First-principles data

Within ωB97M(2) with measured sublimation enthalpies, the reaction Ir(CH2CHCH2)3(g) + 21 O3(g) → Ir(s) + 9 CO2(g) + 9/2 H2(g) + 21 O2(g) + 3 H2O(g) (remark: the same calculation in ωB97M-V missed its lab check) is found to have an enthalpy of reaction at 298 K of -84.13 eV.
Within CCSD(T) with measured sublimation enthalpies, the reaction 3 MoO2Br2(g) + 4 H2(g) → Mo(s) + 2 MoOBr3(g) + 4 H2O(g) is found to have an enthalpy of reaction at 298 K of -0.80 eV.
Within CCSD(T) with measured sublimation enthalpies, the reaction Rh(EtCp)(cod)(g) + 15 (CH3)2NNH2(g) → Rh(s) + 15 CH3NCH2(g) + 15 HCN(g) + 51/2 H2(g) (cod: 1,5-cyclooctadiene) is found to have an enthalpy of reaction at 298 K of 18.56 eV.
the reaction Ru(cymene)(chd)(g) + 2 CH3CH(CH3)OH(g) → Ru(s) + C6H6(g) + 2 CH3C(CH3)O(g) + 5 C2H4(g) (chd: 1,3-cyclohexadiene, cymene: p-cymene) was studied in ωB97M-V with measured sublimation enthalpies (remark: this method missed its lab check), where its enthalpy of reaction at 298 K equals 2.98 eV.
the reaction Mo((CH3)3CN)2(N(CH3)2)2(g) + Si2H6(g) → MoSi2(s) + (CH3)3CNH2(g) + CH3C(CH2)CH3(g) + 2 CH3NCH2(g) + 2 H2(g) + NH3(g) was studied in ωB97M(2) with measured sublimation enthalpies and rev-vdW-DF2's formation energy of the solid (remark: the same calculation in ωB97M-V missed its lab check), where its enthalpy of reaction at 298 K equals -1.08 eV.
the reaction 2 Ni(CH2CHCH2)2(g) + 4 SiHCl3(g) → Ni2Si(s) + 3 SiCl4(g) + 4 CH3CHCH2(g) was studied in ωB97M-V with measured sublimation enthalpies and rev-vdW-DF2's formation energy of the solid (remark: this method missed its lab check), where its enthalpy of reaction at 298 K equals -6.24 eV.
Within CCSD(T) with measured sublimation enthalpies and rev-vdW-DF2's formation energy of the solid, the reaction Ru(tmm)(CO)3(g) + 2 SiH3Cl(g) → RuSi(s) + SiCl2(g) + 2 C2H4(g) + 3 CO(g) + 2 H2(g) (tmm: trimethylenemethane) is found to have an enthalpy of reaction at 298 K of 1.67 eV.
Within ωB97M(2) with measured sublimation enthalpies and rev-vdW-DF2's formation energy of the solid, the reaction Ru(C6H6)(chd)(g) + 6 AlH3(N(CH3)3)(g) → RuAl6(s) + 2 C6H6(g) + 6 N(CH3)3(g) + 10 H2(g) (chd: 1,3-cyclohexadiene) (remark: the same calculation in ωB97M-V missed its lab check) is found to have an enthalpy of reaction at 298 K of -1.65 eV.
the reaction Co(iPr-dad)2(g) + 2 SiH2I2(g) → CoSi2(s) + 2 CH3CH(CH3)NCCHNC(CH3)CH3(g) + 4 H2(g) + 4 I(g) (iPr-dad: 1,4-diisopropyl-1,4-diazabutadiene) was studied in ωB97M-V with measured sublimation enthalpies and rev-vdW-DF2's formation energy of the solid (remark: this method missed its lab check), where its enthalpy of reaction at 298 K equals 8.54 eV.
Within ωB97M-V with measured sublimation enthalpies, the reaction Co(acac)2(g) + H2(g) → Co(s) + 2 CH3CCH(g) + C2H4(g) + 2 CO(g) + 2 H2O(g) (acac: acetylacetonate) (remark: this method missed its lab check) is found to have an enthalpy of reaction at 298 K of 5.09 eV.
Within ωB97M-V with measured sublimation enthalpies and rev-vdW-DF2's formation energy of the solid, the reaction TaBr5(g) + 3/2 Si3H8(g) → TaSi2(s) + 5/2 SiBr2(g) + 6 H2(g) (remark: this method missed its lab check) is found to have an enthalpy of reaction at 298 K of 0.62 eV.
Within CCSD(T) with measured sublimation enthalpies and rev-vdW-DF2's formation energy of the solid, the reaction Ni(dmap)2(g) + 1/3 Si3H8(g) → NiSi(s) + 2 CH3N(CH3)CH2C(CH3)O(g) + 7/3 H2(g) (dmap: 1-dimethylamino-2-propoxide) is found to have an enthalpy of reaction at 298 K of 0.07 eV.
the reaction 3 Ir(acac)(CO)2(g) + 5 SiH4(g) → Ir3Si5(s) + 3 CH3C(O)CHCCH2(g) + 3/2 CO2(g) + 9/2 CO(g) + 10 H2(g) + 3/2 H2O(g) (acac: acetylacetonate) was studied in CCSD(T) with measured sublimation enthalpies and rev-vdW-DF2's formation energy of the solid, where its enthalpy of reaction at 298 K equals 0.59 eV.
Within ωB97M-V with measured sublimation enthalpies and rev-vdW-DF2's formation energy of the solid, the reaction Ni(CO)4(g) + Si2H6(g) → NiSi2(s) + 4 CO(g) + 3 H2(g) (remark: this method missed its lab check) is found to have an enthalpy of reaction at 298 K of -0.79 eV.
the reaction Pt(CH3)2(cod)(g) + SiH4(g) → PtSi(s) + 5 C2H2(g) + 6 H2(g) (cod: 1,5-cyclooctadiene) was studied in ωB97M-V with measured sublimation enthalpies and rev-vdW-DF2's formation energy of the solid (remark: this method missed its lab check), where its enthalpy of reaction at 298 K equals 9.22 eV.
Within ωB97M-V with measured sublimation enthalpies and rev-vdW-DF2's formation energy of the solid, the reaction Ti(CH3CH(CH3)O)4(g) + 2 SiCl4(g) + 2 H2(g) → TiSi2(s) + 4 CH3C(CH3)O(g) + 8 HCl(g) (remark: this method missed its lab check) is found to have an enthalpy of reaction at 298 K of 10.44 eV.